First-principles data

HSE06 on r2SCAN+rVV10 geometries run on wurtzite ZnO containing 25 at.% cadmium relative to total cations, zero external stress, single Zn36Cd12O48 SQS cell, lowest-lying free (unconstrained) switching path found, 48-f.u. cell (remark: not checked against measurements) finished: energy barrier for polarization reversal = 49.4 meV per formula unit
DFT (PBEsol) run on cubic In2O3, interstitial helium (He_i) diffusion, path: the lowest for long-range travel, charge 0 (remark: not checked against measurements) finished: lowest principal component of the activation elastic dipole tensor, transition state minus the orientation average of the ground state (positive if the crystal expands) = -0.6 eV, middle eigenvalue of ΔP = P_saddle − ⟨P_ground state⟩, with ⟨ ⟩ the average over orientations (positive for lattice expansion) = 3.7 eV, highest principal value of the activation elastic dipole tensor (saddle point minus orientation-averaged ground state, positive for expansion) = 4.6 eV
PBEsol on r2SCAN+rVV10 geometries run on isolated slab with 5 metal-atom layers built from bulk ferroelectric Pca21 Hf0.5Zr0.5O2 in the (111) orientation, polar axis: c, cation order: alternating Hf/Zr planes, cell: 1×2 (91 Å²), adsorbates per cell: 3 OH⁻ (positive face) and 3 H⁺ (negative face) (remark: not checked against measurements; sensitive to the arrangement of H) finished: vacuum level offset ΔE_vac (positive polar face minus negative polar face) = 0.72 eV
DFT (r2SCAN) run on H-doped (10-11)[1-210] symmetric tilt grain boundary in hcp Ru, interstitial segregant, 1.52 atoms/nm² of boundary finished: minimum H-Ru internuclear distance = 1.92 Å, Bader-analysis charge state of the hydrogen solute (negative = electrons gained) = -0.23 e, extra boundary-normal displacement of the grains compared with the clean boundary (positive = expansion) = 0.02 Å
DFT (r2SCAN) run on β-Si3N4 in P63/m, vacancy of N next to interstitial H, charge -3, Cs symmetry, atom: the defect's H, with 1 Si as neighbours finished: Einstein frequency along the stiffest axis (all other atoms fixed) = 1746 cm⁻¹, Einstein wavenumber along the intermediate principal axis (all other atoms fixed) = 972 cm⁻¹, Einstein wavenumber along the softest principal axis (all other atoms fixed) = 778 cm⁻¹
r2SCAN+rVV10 run on Ce:ZrO2 in the antipolar Pbca phase, 6.25 cation% Ce, coherent with the (111) plane of the polar phase at -3% biaxial strain, in its own most stable orientation, one SQS supercell (Zr30Ce2O64) (remark: not checked against measurements) finished: total energy relative to the ferroelectric orthorhombic (Pca2_1) film = -13.1 meV per formula unit
r2SCAN+rVV10 run on TaCl5 adsorbed on amorphous SiO2 with 4.1 Si-CH3 per nm², coverage 0.69 per nm², intact (remark: not checked against measurements; one small patch, and a learned potential made the glass) finished: adsorption energy E_ads (negative = exothermic) = -0.55 eV
r2SCAN-D4//PBE0-D3(BJ) run on gas-phase reaction SiH3(NiPr2) + NH3 → SiH2(NH2)(NiPr2) + H2 (remark: not checked against measurements; the barrier from the reactants' complex may be much higher) finished: enthalpy of activation, ΔH‡, at T = 298 K for a single step, with separated reactants as the zero of enthalpy = 135.7 kJ mol⁻¹
RPBE run on single Ca adatom on the Si-terminated R-3m CaSi2(0001) surface, most stable bulk-truncated termination (remark: not checked against measurements; this ideal face wouldn't be stable in equilibrium) finished: effective formation energy for the stoichiometric composition of the bulk at 300 °C, relative to that bulk = 0.06 eV
harmonic transition-state theory on r2SCAN+rVV10//rev-vdW-DF2 run on H2* cracking to 2 atomic H* on a CoAl(110) slab with an Al/Co mixed termination (remark: the same calculation in rev-vdW-DF2 missed its lab check on barriers; it probably has a faster way to split; the saddle is mainly another motion than the bond's breaking; the slab's lower magnetic state isn't used) finished: base-10 logarithm of the forward reaction rate constant in s⁻¹ at 200 °C = 11.1, base-10 logarithm of the forward reaction rate constant in s⁻¹ at 300 °C = 11.1, base-10 logarithm of the forward reaction rate constant in s⁻¹ at 400 °C = 11.1, log₁₀(k_−1/s⁻¹), reverse step, per site with θ = 1 for each reacting adsorbate, T = 300 °C = -0.8, log10 of the reaction probability per gas-surface collision at 300 °C = -0.6
B2GP-PLYP-D3(BJ)//ωB97X-D3(BJ) run on RhCl⁻ + PF3 channel of dissociative attachment to RhCl(PF3) in the gas phase (remark: not checked against measurements; a ground state's spin is unsure) finished: 0 K thermochemical limit for the reaction = 0.51 eV
r2SCAN+rVV10 run on gaseous tricarbonyl(2,3-dimethylbutadiene)ruthenium (Ru(dmbd)(CO)3), C atom (bonded to 3 C and Ru; one of 2 alike), free gas-phase molecule finished: minimum bond distance r_min(C–C) = 1.43 Å, maximum C–C bond length = 1.50 Å, length of the C–Ru bond = 2.21 Å